{"formula": "BaTeI", "sg": "C2/m, #12", "case": "Br replacing I, 1 in 10", "xc": "r2SCAN", "lattice parameter a [Å]": 8.283, "unit cell dimension b [Å]": 16.26, "c-axis lattice parameter [Å]": 4.905, "average distance from the dopant site to its 4 nearest neighbors [Å]": 3.389, "ΔV_atom/V_atom [%]": -1.030}